DFT results

Crystal  Symmetry  Case  Theory  Remark  Result
LuRh2 Laves phase  -  (311) face, top layer Rh, then Lu  r2SCAN meta-GGA  -  work function 4.1 eV
tetragonal AgZn2InS4  I-42m  self-trapped electron polaron  r2SCAN meta-GGA  no self-trapped carrier was found  self-trapping energy 0.00 eV
monoclinic ZrTe3  P2_1/m  (10-1) face, top layer Te, then 2 Te  r²SCAN+rVV10  -  surface energy 0.3 J/m2
MoSeTe  P63/mmc  random alloy  HSE06 hybrid DFT  -  bandgap calculated with spin–orbit coupling (SOC) 1.31 eV; theoretical E_g^dir 1.59 eV; theoretical band gap bowing parameter -0.07 eV
monoclinic Ca5ZnO6  C2/m  Zn_{i}  HSE06 hybrid DFT  further charges may be stable  (+2/+1) CTL above the VBM 3.55 eV; (+2/+1) CTL below the CBM 1.60 eV; (+1/0) CTL above the VBM 3.85 eV; (+1/0) CTL below the CBM 1.29 eV
Ge  -  migration of the Ar interstitial, charge state 0  r2SCAN meta-GGA  -  3D migration barrier 1.26 eV
3C-SiC  F-43m  O_{C}–Al_{Si} complex  r2SCAN meta-GGA  -  lowest energy found relative to the nearest-neighbour configuration for defects 3.61 Å apart in charge state +1 1.03 eV
BaSrRhIn  R3m  -  r²SCAN+rVV10  -  monolayer thickness between outermost atomic centers 4.07 Å; monolayer strain on release from the crystal 1.0 %; layer-to-layer distance in the crystal 8.33 Å; d_min (interlayer, atom to atom) 4.86 Å
rhombohedral BaNb2O3(PO4)2  R-3c  (10-14) face, top layer O, then O, O and Nb  r2SCAN meta-GGA  -  surface energy 1.1 J/m2
orthorhombic Zr4GeN2  Cmcm  (001) face, top layer half a plane of ZrGe, then Zr  r2SCAN meta-GGA  -  mean tensile surface stress (τ_11 + τ_22)/2 2.6 N/m
hematite (Fe2O3)  -  (01-12) face, top layer O, then Fe  r²SCAN+U  -  surface relaxation Δz of the outer O atoms (relative to the slab center, outward positive) -0.06 Å
ZrCuSiAs-type LaZnAsO  P4/nmm  (102) face, top layer ZnO, then As  r2SCAN meta-GGA  -  surface energy 0.7 J/m2